## rhombohedral Rb₆OBr₄ (R3̄c, no. 167)
DFT-r2SCAN results
formation energy: -1.76 eV/atom